DFT results

Calculations on Y2OsPt3Si4 (P-4m2) with HSE yield a heat of formation of -1.18 eV atom⁻¹.

Calculations on Sn2Ge2SeTe3 (Cmmm) with r²SCAN yield a heat of formation of -0.14 eV atom⁻¹.

Calculations on ScRuIn5 (P4/mmm) with PET-OMat-S (machine-learned potential) yield a heat of formation of -0.21 eV atom⁻¹.

Calculations on a sheet of Ti2SSe3 with GGA-PBEsol yield a heat of formation of -1.17 eV atom⁻¹.

Calculations on AuSe2Br6 (P-1) with r2SCAN+D4 (remark: doubtful: it includes the strain energy of another functional's geometry) yield a heat of formation of -0.31 eV atom⁻¹.

Calculations on Ti4CdAu (Pmmn) with GGA-PBEsol yield a heat of formation of -0.21 eV atom⁻¹.

With GGA-PBEsol, we obtain for Fe6CGe2 (P-62m) a heat of formation of -0.08 eV atom⁻¹.

Calculations on Sn2W2S3Se5 (P3m1) with SevenNet-l3i5 (machine-learned potential) (remark: doubtful: it includes the strain energy of another functional's geometry) yield a heat of formation of -0.28 eV atom⁻¹.

With SOGGA, we obtain for Ca2MgHgBi4 (I-4m2) (remark: doubtful: it includes the strain energy of another functional's geometry) a heat of formation of -0.48 eV atom⁻¹.

With GGA-PBEsol, we obtain for Ti3Ni13 (P-6m2) a heat of formation of -0.35 eV atom⁻¹.

With WC, we obtain for AgAuCdO2 (C2/c) (remark: doubtful: it includes the strain energy of another functional's geometry) a heat of formation of -0.36 eV atom⁻¹.

Calculations on ZrTiZnGa (I-4m2) with rSCAN (remark: doubtful: it includes the strain energy of another functional's geometry) yield a heat of formation of -0.41 eV atom⁻¹.

With r2SCAN+SOC, we obtain for ordered InP0.875Sb0.125 (P-4m2) a heat of formation of -0.34 eV atom⁻¹.

With r²SCAN, we obtain for Al3B2As4Sb (Cm) a heat of formation of -0.21 eV atom⁻¹.

Calculations on Hg4MnSe4Te (I-4) with GGA-PBEsol yield a heat of formation of -0.19 eV atom⁻¹.

With MS-B86bl, we obtain for VCo3 (Pm-3m) a heat of formation of -0.18 eV atom⁻¹.

With HSE, we obtain for Pb6GeSi5 (P3m1) (remark: doubtful: it includes the strain energy of another functional's geometry) a heat of formation of 0.41 eV atom⁻¹.

With vdW-DF3-opt1, we obtain for InGe2 (I4/mmm) a heat of formation of 0.22 eV atom⁻¹.

With r²SCAN, we obtain for SbTeO (I4/mmm) (remark: doubtful) a heat of formation of -0.59 eV atom⁻¹.

Calculations on C18H16Se2 (P2_1/c) with r2SCAN+D3(BJ) yield a heat of formation of -0.05 eV atom⁻¹.

With RPA@r2SCAN, we obtain for ScAgNiGa (F-43m) a heat of formation of -0.36 eV atom⁻¹.

Calculations on NaLiSnTeO6 (R3) with GGA-PBEsol yield a heat of formation of -1.64 eV atom⁻¹.

With GGA-PBEsol, we obtain for Co2Ir (I4/mcm) a heat of formation of 0.45 eV atom⁻¹.

With SG4, we obtain for Y6CSb2S3 (C2/m) a heat of formation of -1.44 eV atom⁻¹.